Computed values

Q: What does r2SCAN meta-GGA give for PbSn₂ (C2/m)?
A: The density is 6.55 g/cm³, the energy above competing phases is 83 meV/atom, the cohesive energy is 3.03 eV/atom and the states at Fermi level is 0.11 per eV per atom.

Task: estimate the r2SCAN+rVV10 result for CuCF₆ (P2₁).
Answer: density 3.15 g/cm³, energy above competing phases 29 meV/atom and cohesive energy 4.08 eV/atom

Q: What does r2SCAN meta-GGA give for NaLiCuOF2 (P1)?
A: The density is 4.03 g/cm³, the energy above competing phases is 147 meV/atom, the cohesive energy is 4.01 eV/atom and the states at Fermi level is 0.04 per eV per atom.

Task: estimate the r2SCAN+rVV10 result for NiSnSb₂S₆ (P2₁).
Answer: density 4.74 g/cm³, energy above competing phases 9 meV/atom and cohesive energy 3.65 eV/atom

Task: estimate the DFT (PBEsol) result for Cr₂ZnN (P6₃/mmc).
Answer: density 7.17 g/cm³, energy above competing phases 80 meV/atom and states at Fermi level 0.74 per eV per atom

Task: estimate the r2SCAN+rVV10 result for ZnSbCl₇ (C2).
Answer: density 3.07 g/cm³, energy above competing phases 9 meV/atom and cohesive energy 2.59 eV/atom

Q: What does r2SCAN+rVV10 give for Nb2SeO6 (P21)?
A: The density is 4.79 g/cm³, the energy above competing phases is 24 meV/atom and the cohesive energy is 6.09 eV/atom.

Q: What does r2SCAN+rVV10 give for Ru₂IrO₇ (P2₁/c)?
A: The density is 7.70 g/cm³, the energy above competing phases is 32 meV/atom and the cohesive energy is 5.12 eV/atom.

Task: estimate the r2SCAN meta-GGA result for Ca4O3 (P4/nmm).
Answer: density 2.88 g/cm³, energy above competing phases 31 meV/atom, cohesive energy 5.14 eV/atom and states at Fermi level 0.05 per eV per atom

Task: estimate the r2SCAN meta-GGA result for Ni₃Mo₂N₄ (C2/m).
Answer: density 8.08 g/cm³, energy above competing phases 261 meV/atom, cohesive energy 4.96 eV/atom and states at Fermi level 0.21 per eV per atom

Task: estimate the r2SCAN+U result for KSrCl3 (Pnma) (no spin).
Answer: density 2.44 g/cm³

Measurements on AgAuS (petrovskaite) find a density of 9.44 g/cm³ (X-ray density).
Task: estimate the r2SCAN+rVV10 result for AgAuS (P2₁/m).
Answer: density 8.52 g/cm³, energy above competing phases 69 meV/atom and cohesive energy 3.40 eV/atom

Task: estimate the r2SCAN meta-GGA result for Pd4Te3 (I-43d).
Answer: density 9.56 g/cm³, energy above competing phases 156 meV/atom, cohesive energy 3.55 eV/atom and states at Fermi level 0.62 per eV per atom

Q: What does r2SCAN+rVV10 give for Mg₄BAsSe₄ (P6₃mc)?
A: The density is 4.32 g/cm³, the energy above competing phases is 205 meV/atom and the cohesive energy is 3.74 eV/atom.

Q: What does r2SCAN+rVV10 give for Lu2SnO4 (Pmmn)?
A: The density is 8.37 g/cm³, the energy above competing phases is 185 meV/atom and the cohesive energy is 6.47 eV/atom.

Task: estimate the r2SCAN meta-GGA result for BaGe₂NbN₅ (P6₃/mmc) (spin-unpolarized).
Answer: density 5.48 g/cm³ and cohesive energy 5.04 eV/atom

Q: What does r2SCAN+rVV10 give for RhOSe (R3̄m)?
A: The density is 7.33 g/cm³, the energy above competing phases is 270 meV/atom, the cohesive energy is 4.28 eV/atom and the states at Fermi level is 0.70 per eV per atom.

Task: estimate the r2SCAN meta-GGA result for CaMnTiN₃ (C2/m).
Answer: density 4.42 g/cm³, energy above competing phases 1 meV/atom and cohesive energy 5.35 eV/atom

Task: estimate the r2SCAN meta-GGA result for Mg₃B₆C₈ (C2/c).
Answer: density 2.43 g/cm³ and cohesive energy 6.24 eV/atom

Task: estimate the r2SCAN meta-GGA result for NbFe₂Rh₃ (P3̄m1).
Answer: density 10.18 g/cm³, energy above competing phases 81 meV/atom, cohesive energy 5.65 eV/atom and states at Fermi level 0.64 per eV per atom

Task: estimate the r2SCAN+rVV10 result for InGaS (P3̄m1).
Answer: density 5.10 g/cm³, energy above competing phases 71 meV/atom, cohesive energy 3.36 eV/atom and states at Fermi level 0.09 per eV per atom

Task: estimate the r2SCAN+rVV10 result for Ti₂(CN₂)N₂ (C2/m).
Answer: density 3.20 g/cm³, energy above competing phases 82 meV/atom and cohesive energy 6.36 eV/atom

In experiments on FePt2Cu (tulameenite, P4/mmm), the density is 15.62 g/cm³ (calculated from X-ray cell).
Task: estimate the r2SCAN meta-GGA result for FePt₂Cu (I4/mmm).
Answer: density 15.45 g/cm³, energy above competing phases -53 meV/atom, cohesive energy 5.31 eV/atom and states at Fermi level 0.40 per eV per atom

Task: estimate the r2SCAN+rVV10 result for In₂SnO₅ (C2/c).
Answer: density 6.97 g/cm³, energy above competing phases 41 meV/atom and cohesive energy 4.76 eV/atom

Q: What does r2SCAN meta-GGA give for Cu₃MoO₃ (P4mm)?
A: The density is 6.16 g/cm³, the energy above competing phases is 49 meV/atom, the cohesive energy is 4.83 eV/atom and the states at Fermi level is 0.21 per eV per atom.

Task: estimate the r2SCAN meta-GGA result for Ta₃N (P6₃22).
Answer: density 15.68 g/cm³, cohesive energy 7.89 eV/atom and states at Fermi level 0.704 per eV per atom

As measured, Nb3Sn (Pm-3n) has a density of 8.92 g/cm³ (Cr3Si type, from X-ray cell, X-ray density).
Task: estimate the r2SCAN meta-GGA result for A15 niobium-tin.
Answer: density 8.84 g/cm³, energy above competing phases -69 meV/atom, cohesive energy 5.87 eV/atom and states at Fermi level 1.38 per eV per atom

Q: What does r2SCAN meta-GGA give for ordered Ta₀.₅Nb₀.₅Os₄ (C2)?
A: The density is 20.24 g/cm³, the energy above competing phases is 12 meV/atom, the cohesive energy is 7.99 eV/atom and the states at Fermi level is 0.55 per eV per atom.

Q: What does r2SCAN+rVV10 give for TcClF3 (P63/m)?
A: The density is 3.74 g/cm³, the energy above competing phases is 23 meV/atom and the cohesive energy is 4.15 eV/atom.

Q: What does SCAN give for K2NaZrSeBrF4 (I4mm)?
A: The density is 3.27 g/cm³.

Task: estimate the r2SCAN meta-GGA result for ScGa4N5 (Pmn21).
Answer: density 5.72 g/cm³, energy above competing phases 34 meV/atom and cohesive energy 4.86 eV/atom

Task: estimate the r2SCAN meta-GGA result for Zr2ReB3 (Cmcm).
Answer: density 9.29 g/cm³, energy above competing phases 102 meV/atom, cohesive energy 7.05 eV/atom and states at Fermi level 0.18 per eV per atom